Formula & Case & Method & Remark & IR intensity per cell summed over both in-plane directions [km/mol] \\
\hline
α-cristobalite SiO$_{2}$(101) slab bearing 4.9 single silanols (≡Si-OH) per square nanometer of surface & band of the bend of OH bonded to Si (mixed with the Si-O stretch of OH bonded to Si; motion of the slab's own bonds; one mode per cell) at the reacting site before the step O-H* + Hf(MeCp)2Me(OMe) → O-Hf(MeCp)Me(OMe)* + MeCpH, 1.6 nm² cell & DFT (PBEsol) & not checked against measurements; rough, from few k-points & 110 \\